Simulation summary

| crystal | functional | remark | standard deviation over sites of the filled Kohn-Sham level of H (charge -1) [eV] |
|---|---|---|---|
| amorphous indium gallium tin oxide (In:Ga:Sn = 1:1:1 in atomic ratio) with interstitial hydrogen | HSE06 | a learned potential made the glass; probably too shallow; leaves out levels buried in the valence band | 0.27 |